Calculated properties

binary-encounter-Bethe (BEB) theory on G0W0 levels//ωB97X-D3(BJ) predicts that gaseous P(OH)3 (name: trihydroxyphosphine) (remark: this method missed its lab check) has a maximum total EI cross section of 9.01 Å².

binary-encounter-Bethe (BEB) theory on Hartree-Fock orbitals with an ωB97M-V threshold predicts that gaseous GaMe2(SiMe3) (name: dimethyl(trimethylsilyl)gallium) (remark: this method missed its lab check) has a maximum total EI cross section of 21.4 Å².

binary-encounter-Bethe (BEB) theory on G0W0 levels//ωB97X-D3(BJ) gives gaseous MoCp2(OMe)2 (name: bis(cyclopentadienyl)dimethoxomolybdenum) (remark: not checked against measurements) a maximum total EI cross section of 42.0 Å² and a position of the maximum in the electron ionisation cross-section of 72 eV.

binary-encounter-Bethe (BEB) theory on G0W0 levels//ωB97X-D3(BJ) predicts that gaseous [GaF3]2 (name: gallium trifluoride dimer) (remark: this method missed its lab check) has a maximum total EI cross section of 11.8 Å².